Computed values

According to DFT-r2SCAN, YNiAl2 (Cmcm) has a V/N of 17.7 Å³ per atom.

At the DFT-r2SCAN level, the sodium silver fluoride Na₄AgF₃ (P6₃/mmc, no. 194) shows a total magnetic moment per atom of 0.00 μB/atom.

At the r²SCAN+rVV10 level, the cesium tungsten iodide Cs₃W₂I₉ (R3m, no. 160) shows a V/N of 40.1 Å³ per atom.

At the DFT-PBE level, intermetallic MgIrGa₂ (Fm3̄m, no. 225) shows a V/N of 15.4 Å³ per atom.

At the r²SCAN+D4 level, LiSiBO₄ (I4̄, no. 82) shows a crystallographic density Dx of 2.80 g/cm³ and an energy above the lowest-energy combination of other phases of -10 meV per atom.

According to DFT-r2SCAN, the barium hafnium tungsten oxide BaHfWO₆ (P312, no. 149) has a total magnetic moment per atom of 0.00 μB/atom.

According to rev-vdW-DF2, SnP₂S₆ (R3, no. 146) has a V/N of 22.6 Å³ per atom.

According to the learned potential PET-MAD, at its own relaxed structure and not DFT's, TiTa4C3O (P-3m1) has a MLIP-relaxed volume of 12.49 Å³ per atom, a MLIP formation energy (MLIP-relaxed structures) of -1.135 eV per atom and an energy relative to competing phases from a machine-learning potential at its own optimized geometries of 62 meV per atom.

According to r²SCAN+rVV10, Rb3LaBr6 (R-3c) has a V/N of 39.8 Å³ per atom.

At the DFT-r2SCAN level, YNi4Sn (P6/mmm) shows a maximum local magnetic moment of 0.20 Bohr magnetons, a magnetisation μ0M of 0.07 T, a magnitude of the spin polarization at the Fermi level of 3 % and an energetic preference for ferromagnetism over the lowest-lying alternative ordering of 2 meV per magnetic atom.

According to DFT-r2SCAN, the lutetium actinium sulfide LuAcS₃ (Pnma, no. 62) has a total magnetic moment per atom of 0.00 μB/atom.

At the DFT-r2SCAN level, half-Heusler YPdSb shows a crystallographic density Dx of 7.41 g/cm³, an energy above the lowest-energy combination of other phases of -141 meV per atom and an atomisation energy per atom of 4.83 eV per atom.

According to DFT-HSE06, the lithium yttrium selenide LiYSe₂ (I4₁/amd, no. 141) has a computed bandgap of 2.41 eV.

According to r²SCAN+U, the manganese rhenium bromide MnReBr₆ (P3̄1m, no. 162) has a V/N of 32.0 Å³ per atom.

According to DFT-HSE06, the cesium lithium cadmium telluride CsLiCd₃Te₄ (R3m, no. 160) has a computed lowest direct bandgap of 1.71 eV.

At the DFT-r2SCAN level, the zirconium tin oxide Zr₂Sn₃O₁₀ (C2/m, no. 12) shows a total magnetic moment per atom of 0.00 μB/atom.